Simulation summary

| crystal | space group | system | theory | remark | surface energy [J/m^2] |
|---|---|---|---|---|---|
| CrB-type CaSi | Cmcm | (001) surface, 11.7 Å film | optB88-vdW | doubtful: it includes the strain energy of another functional's geometry | 0.93 |